Calculated properties

Within DD-PBE0 on HSE06 geometries, Ge on C's site next to O on C's site in C [Fd-3m] (charge -1, spin 1/2, about C1 symmetry, nucleus: C with 4 C at 1.53 to 1.55 Å, 2.32 Å from the atom with the most spin) is found to have a ¹³C isotropic hyperfine parameter a_iso of 23.2 MHz, an axial component b of the carbon-13 hyperfine tensor (A∥ = a + 2b) of 2.14 MHz and a N↑ − N↓ in the atom's Voronoi cell of 0.019 electrons.

The B_C-Cl_C associate in 4H-SiC (4H polytype, charge +1, spin 1/2, on the hexagonal site of C and the quasi-cubic site of C, about Cs symmetry, nucleus: C with 4 Si at 1.88 to 1.89 Å, 4.36 Å from the atom with the most spin, mean of 2 alike) was studied in HSE06, where its ¹³C isotropic hyperfine parameter a_iso equals 23.1 MHz, its axial component b of the carbon-13 hyperfine tensor (A∥ = a + 2b) equals 1.35 MHz, its N↑ − N↓ in the atom's Voronoi cell equals 0.015 electrons, its PAW-sphere s spin population of the atom equals 0.003 electrons and its site-projected net spin of p character (PAW sphere) equals 0.007 electrons.